Calculated properties

formula; space group; system; method; result
tetragonal CeMn2Ge2; I4/mmm, tetragonal; -; PET-OMat-S (machine-learned potential); cell volume per atom 17.3 A^3/atom
cubic indium metal (In); Im-3m, cubic; (110) slab, d_slab = 10.8 Å; GGA-PBEsol; mean density of states in a window of roughly ±0.2 eV centred on E_F 0.529 states/eV per atom